Simulation summary

## Ru2LiNaO6 (No. 5)
r2SCAN meta-GGA results
remark: doubtful: the cell and its end members may not have kept one structure
energy of mixing ΔE_mix (reference states: LiRuO3 and NaRuO3, both in space group C2/m): 20.87 meV per atom